Task: estimate the PBEsol on HSE06 geometries result for Au_i in corundum (Al2O3) (charge 0, spin 1/2, about C1 symmetry, nucleus: Al with 5 O at 1.79 to 1.95 Å, 2.28 Å from the atom with the most spin) (remark: this charge is never the stable one; the isotropic part lacks core polarization).
Answer: ²⁷Al isotropic hyperfine coupling constant 126 MHz and b(²⁷Al) = (A_∥ − A_iso)/2 7.16 MHz

Q: What does HSE06 ΔSCF give for a Ga atom (bonded to 3 N at 1.93 Å; 2.0 Å from the defect's centre; 6.2 Å into the GaN from the interface at the Ga face (0001) of GaN) at an N vacancy (charge +1; 6.2 Å into the GaN from the interface at the N face (000-1) of GaN) in a stack of pseudomorphic Al0.25Ga0.75N/GaN(0001) (remark: atoms' shifts narrowly missed their lab check; one small model of the interface; the alloy is an ordered stand-in)?
A: The Ga 2p chemical shift relative to the same atom in the absence of the defect is 0.62 eV.

Task: estimate the ωB97M-V/SMD//B3LYP-D4 result for the aqueous oxidation of the Si-Si bond of SiH2(OH)-SiH3 (a silicon cluster model) by H2O2 with F⁻ (nonconcerted oxidation, 3 additional explicit H₂O, 1 M preformed etchant complex) (remark: this method missed its lab check).
Answer: Δ‡G at 25 °C (greatest increase from the reactants or any preceding local minimum) 62.0 kJ/mol and decadic logarithm of the Eyring–Polanyi rate per bond in s⁻¹ at 25 °C with the pre-formed etchant complex at 1 mol dm⁻³ 1.9

Task: estimate the DFT-r2SCAN result for decohesion between adjacent (110) planes in BaZrO3 (Pm-3m) (cubic perovskite structure, cleavage dividing the atoms of one atomic plane between the two halves, O-terminated on both surfaces) (remark: not checked against measurements).
Answer: relaxed cleavage energy (sum over both faces, 1×1 cell) 2.79 J/m²

Task: estimate the r2SCAN + T-matrix and Boltzmann transport result for C_O in B4 ZnO (BTE-RTA, T = 300 K, n_def = 1 × 10^20 cm^-3, charge q = +4, C relaxed into a vacancy–C_i-like complex, phonon–electron scattering omitted) (remark: this method missed its lab check on dopants that give free carriers; the defect's scattering is probably a little low; rough, as an atom is too loosely held to be harmonic).
Answer: 50% accumulation frequency of the lattice thermal conductivity 3.2 THz and phonon MFP at 50% thermal conductivity accumulation 14 nm

Q: What does DFT-r2SCAN give for Y on Sn's site next to a vacancy of Sn in α-SnO (P4/nmm) (charge -1)?
A: The q_Bader(O) for one atom 4.2 Å from the defect center (higher of 2 distinct values at this distance) is -1.29 e, the O Bader charge (one atom, 4.5 Å from the defect center) is -1.36 e, the Sn Bader charge (one atom, 4.5 Å from the defect center) is 1.33 e and the O Bader charge (one atom, 4.9 Å from the defect center) is -1.31 e.

Task: estimate the transition-state theory with Eckart tunneling on PBE0-D3(BJ)//ωB97X-D3(BJ) result for the gas-phase abstraction Pt(MeCp)(CH3)3 + CF3 → Pt(cyclo[C(CH2)CHCHCHCH])(CH3)3 + CHF3 (remark: not checked against measurements).
Answer: log10 k_HPL at 100 °C (k in cm³/molecule/s) -16.1, log10 k_HPL at 200 °C (k in cm³/molecule/s) -15.8, log10 k_HPL at 300 °C (k in cm³/molecule/s) -15.6 and log10 k_HPL at 400 °C (k in cm³/molecule/s) -15.4

Q: What does PBE0-D4//rev-vdW-DF2 give for solid Cr(C11H12O)(CO)3 (C11H12O has SMILES C=C(C)C1Cc2ccccc2O1) (crystal of discrete molecules, P43212, 8 f.u. per primitive cell) (remark: the same calculation in rev-vdW-DF2 missed its lab check on differences between like compounds)?
A: The magnitude of the static lattice energy (vibrations neglected) is 114.3 kJ/mol, the latent heat of sublimation at 298 K, estimated by subtracting 2RT from the static energy is 109.3 kJ/mol and the D4 contribution to ΔE_sub (static) is 108.5 kJ/mol.